First-principles data

DFT-PBEsol predicts that monoclinic CaSbO₂Cl (#11) has a harmonic mean of the directional hole effective masses of 1.140 m₀, a polycrystalline shear modulus in the Voigt-Reuss-Hill approximation of 22.16 GPa, a Young's modulus (Voigt–Reuss–Hill average) of 57.70 GPa, a polycrystalline Poisson's ratio ν (Hill average) of 0.302 and a longitudinal sound velocity v_l (polycrystalline) of 4.373 km s⁻¹.
DFT (LDA) predicts that tetragonal Cs₂Na₂SeIBr (#107) (remark: doubtful: it relaxed to a cell whose proportions differ from the given one's by over 8%) has a harmonic mean of the directional hole effective masses of 1.903 m₀.